Formula & System & Functional & Remark & Result \\
\hline
gaseous TiCl3(NC4H8) & NC4H8: pyrrolidino & PBE0-D3(BJ) & - & shortest Ti-Cl bond length (center to ligand) 2.192 Å; largest Ti-Cl separation between central Ti and a ligand Cl 2.208 Å; central-atom-to-ligand Ti-N distance 1.820 Å; IAO net atomic charge on the central titanium atom 1.23 e; QTAIM charge on the central Ti 2.06 e \\
gaseous TiCl4(AsH3)⁻ & doublet, anion of: (arsine)tetrachlorotitanium & ωB97X-D3(BJ) & - & shortest center-to-ligand Ti-Cl distance 2.303 Å; maximum centre-to-ligand Ti–Cl distance 2.317 Å; distance between the titanium and arsenic atoms 2.734 Å; smallest angle between Ti–As and Ti–Cl bonds at the same Ti atom 79 deg; maximum As-Ti-Cl angle 176 deg; smallest Cl–Ti–Cl bond angle 97 deg \\
gaseous TiCl3(OtBu)⁺ & doublet, cation of: (tert-butoxo)trichlorotitanium & ωB97X-D3(BJ) & the ion is at best metastable & shortest center-to-ligand Ti-Cl distance 2.129 Å; maximum centre-to-ligand Ti–Cl distance 2.142 Å; distance between the titanium and oxygen atoms 1.885 Å; smallest Cl–Ti–Cl bond angle 111 deg; largest chlorine–titanium–chlorine bond angle 112 deg; smallest angle between Ti–Cl and Ti–O bonds at the same Ti atom 105 deg \\
gaseous TiCl3(OCH2CF3)⁻ & doublet, anion of: trichloro(2,2,2-trifluoroethoxo)titanium & ωB97X-D3(BJ) & - & shortest center-to-ligand Ti-Cl distance 2.294 Å; maximum centre-to-ligand Ti–Cl distance 2.310 Å; distance between the titanium and oxygen atoms 1.850 Å; smallest Cl–Ti–Cl bond angle 109 deg; largest chlorine–titanium–chlorine bond angle 111 deg; smallest angle between Ti–Cl and Ti–O bonds at the same Ti atom 102 deg \\
gaseous TiCl3(OH)⁻ & doublet, anion of: trichloro(hydroxo)titanium & ωB97X-D3(BJ) & - & shortest center-to-ligand Ti-Cl distance 2.304 Å; maximum centre-to-ligand Ti–Cl distance 2.321 Å; distance between the titanium and oxygen atoms 1.840 Å; smallest Cl–Ti–Cl bond angle 108 deg; largest chlorine–titanium–chlorine bond angle 110 deg; smallest angle between Ti–Cl and Ti–O bonds at the same Ti atom 106 deg \\
gaseous TiCl4(OH2) & name: aquatetrachlorotitanium & ωB97X-D3(BJ) & - & shortest center-to-ligand Ti-Cl distance 2.171 Å; maximum centre-to-ligand Ti–Cl distance 2.211 Å; distance between the titanium and oxygen atoms 2.296 Å; smallest Cl–Ti–Cl bond angle 97 deg; largest chlorine–titanium–chlorine bond angle 122 deg; smallest angle between Ti–Cl and Ti–O bonds at the same Ti atom 80 deg \\
gaseous TiCl2(NMe2)2 & - & PBE0-D3(BJ) & - & shortest Ti-Cl bond length (center to ligand) 2.230 Å; largest Ti-Cl separation between central Ti and a ligand Cl 2.241 Å; central-atom-to-ligand Ti-N distance 1.848 Å; IAO net atomic charge on the central titanium atom 1.25 e; QTAIM charge on the central Ti 2.07 e \\
gaseous TiCl3(OEt)⁻ & doublet, anion of: trichloro(ethoxo)titanium & ωB97X-D3(BJ) & - & shortest center-to-ligand Ti-Cl distance 2.310 Å; maximum centre-to-ligand Ti–Cl distance 2.326 Å; distance between the titanium and oxygen atoms 1.822 Å; smallest Cl–Ti–Cl bond angle 107 deg; largest chlorine–titanium–chlorine bond angle 111 deg; smallest angle between Ti–Cl and Ti–O bonds at the same Ti atom 100 deg \\